Calculated properties

We ran OFR2 on SrAs3 (C2/m) and found that its optical reflectance for 589 nm light is 40.81 %, its n(589 nm) is 4.114, its k at 589 nm is 1.285, its n(193 nm) is 1.392 and its k at 193 nm is 2.230.